Simulation summary

AlN(0001) with a mixed 3:1 NH$_{2}$:NH$_{3}$ termination, one group on every top Al atom, reaction N-H* + MoOCl4 → N-MoCl4(OH)*, simulation cell cross-section 1.00 nm² by r2SCAN+rVV10 (remark: not checked against measurements; other bonds change too; the polar slab has an unscreened field) -> reaction energy with the products still adsorbed and the surface annealed, referenced to the separated reactants -0.75 eV
amorphous Ga-Zn-O with Ga:Zn = 1:2, O atom (bonded to 1 Ga and 3 Zn; 3.30 Å from the defect) at an O vacancy (charge +2; the missing O was bonded to 4 Zn; nearest metals Zn at 2.2 Å, Zn at 2.6 Å, Zn at 3.0 Å, Ga at 3.1 Å and Zn at 3.2 Å) by LAK on r2SCAN geometries (remark: such values missed their lab check; a learned potential made the glass) -> ¹⁷O QCC (C_Q) -1.93 MHz
bare W(110), reaction Mo(PhEt)2 → C16H19Mo* + H* (by C-H scission; Mo(PhEt)2 = bis(ethylbenzene)molybdenum) at a full inhibitor layer of pyridine (bound by pyridine → C5H4N* + ½ H2; 4.7 per nm²), less one molecule per cell,, 1.48 nm² cell, gas at 10 Pa by transition-state theory on r2SCAN+rVV10 (remark: not checked against measurements; a spectator ligand has slipped on or left its metal; a structure isn't fully relaxed; assumes that the H is carried off; other bonds change too; the inhibitors move aside, over an unknown barrier; with estimated vibrations) -> log10 of the net rate per site in s⁻¹ at 150 °C, ignoring competing reactions 2.0, log10 of the net rate per site in s⁻¹ at 250 °C, ignoring competing reactions 1.8, log10 of the net rate per site in s⁻¹ at 350 °C, ignoring competing reactions 1.1
Al$_{3}$Sc (scandium trialuminide) (space group Pm$\bar{3}$m), B$_\text{Al}$ by DFT-r2SCAN -> point-defect relaxation volume from a 216-site supercell calculation -8.6 Å3, separation between the defect atom and its nearest Al neighbour 2.46 Å, distance of the B defect atom from the centre of its site 0.57 Å, Bader net charge of the boron atom forming the defect -2.01 e
CaCd2 (space group P63/mmc), r2SCAN structure by r2SCAN + Boltzmann transport with a constant relaxation time (remark: this method missed its lab check on Hall coefficients for a constant mean free path) -> initial slope dρ_H/dB of the ordinary Hall resistivity for B ∥ a at 295 K (negative if electron-like) 8.32 ×10⁻¹⁰ m³/C, low-field ordinary R$_{H}$ (295 K, H ∥ c) 2.79 ×10⁻¹⁰ m³/C, directional mean of the ordinary Hall coefficient for ω$_{cτ}$ ≪ 1 at 295 K (R$_{H}$ < 0 for electrons) 6.47 ×10⁻¹⁰ m³/C
the first transition state in the aqueous cleavage of the Hf-O bond of Hf(OH)3-OAl(OH)2(H2O) (a cluster model of doped or mixed HfO2) by H2O2 (keeping its O-O bond), 3 further explicit waters, etchant at 1 mol/L, a path on which the metal first binds the new group; at this point: Hf-O forms by B3LYP-D4/C-PCM -> distance between the central Hf and the leaving O 2.173 Å, abs(ν$_{imag}$) 99 cm^-1, r(Hf–O, forming) 3.496 Å, ∠(forming bond, bond to LG) 79 degrees
reactant complex of the gas-phase reaction MoO2Br2 + Si(NH2)4 → MoO2(NHSi(NH2)3)Br + HBr, singlet; second reactant: a molecular model of an amino group; surface modeled: silicon nitride by r2SCAN-D4//ωB97X-D3(BJ) (remark: not checked against measurements) -> H − H(separated reactants) at 298 K -92.8 kJ/mol
amorphous InGaZnO4 of low density (5.53 g/cm³), O atom (bonded to 1 In and 2 Zn; 3.11 Å from the defect) at interstitial H (charge -1; as H on metal; nearest metals In at 1.8 Å, In at 2.1 Å, Zn at 2.9 Å, In at 3.4 Å and In at 3.5 Å) by HSE06 on r2SCAN geometries (remark: such values missed their lab check; a learned potential made the glass; usually not the lowest form at this charge) -> ¹⁷O QCC (C_Q) 4.77 MHz
β-silicon nitride (space group P6$_{3}$/m), H$_\text{i}$-P$_\text{Si}$, charge -2, atom: P with 2 N at 1.79 to 1.81 Å and 1 Si at 2.23 Å, part of the defect by PBEsol ΔSCF on r2SCAN geometries (remark: such values missed their lab check, which had only other elements) -> P 2p core-level shift with respect to P_Si in the +1 charge state -6.06 eV
gaseous ZrCl(NMe2), name: chloro(dimethylamido)zirconium by ωB97M-V//ωB97X-D3(BJ) (remark: the singlet is spin-contaminated, so the true gap may differ much; a ground state's spin is unsure) -> electronic energy of the singlet state with respect to the triplet state -0.02 eV
hexagonal gallium nitride, V$_\text{N}$-B$_\text{Ga}$, ground-state structure at each charge state q by DFT-HSE06 (remark: not checked against measurements) -> Ω$_{rel}$ for q = +3 with E$_{F}$ at the valence-band maximum 0.9 Å3, Ω$_{rel}$ for q = +3 with E$_{F}$ at the conduction-band minimum 19.2 Å3, strain derivative of the defect formation energy, dE_f/dε, for biaxial tension in the (001) plane, q = +3, E$_{F}$ at the VBM -140 meV/%, rate of change of the formation energy with uniaxial-stress tensile strain along [100], q = +3, Fermi energy at the valence band edge, lowest value over orientations -78 meV/%, maximum strain derivative of the defect formation energy over orientations, uniaxial tension along [100], charge state +3, Fermi level at the VBM 12 meV/%
dissociation of adsorbed CN into C and N adatoms on the Si-terminated Mo$_{5}$Si$_{3}$(110) surface by r2SCAN+rVV10//rev-vdW-DF2 (remark: the same calculation in rev-vdW-DF2 missed its lab check) -> activation energy from the adsorbed reactant 2.12 eV